Calculated properties

Compound & Case & Method & Remark & Shortest bond from adsorbate Ni to surface Si [Å] & Shortest bond from adsorbate Ni to surface Ni [Å] & Shortest bond from adsorbate C to surface Ni [Å] & Longest Ni-C bond length within the adsorbate [Å] & C-C bond length within the adsorbate [Å] \\
\hline
Ni(CH2CHCH2)2 adsorbed on Ni/Si-terminated NiSi(111) precovered with 7.8 Ni per nm² & 1.16 nm² cell & rev-vdW-DF2 & an adsorbed state may be short-lived & 2.21 & 2.49 & 1.98 & 2.23 & 1.44 \\